First-principles data

UCr2Al20 (Fd-3m), (111) face, terminated by 3 Al, with 3 Al and U beneath and, on the other side, terminated by 6 Al, with 3 Al beneath by r²SCAN => average surface formation energy 1.22 J/m^2, directionally averaged mean tensile surface stress f 2.3 N/m
CaYPt4Si4 (P4mm), (101) face, terminated by Ca (out of CaY), with PtSi beneath and, on the other side, terminated by Y (out of CaY), with PtSi beneath by r²SCAN => average surface formation energy 1.33 J/m^2, directionally averaged mean tensile surface stress f 1.2 N/m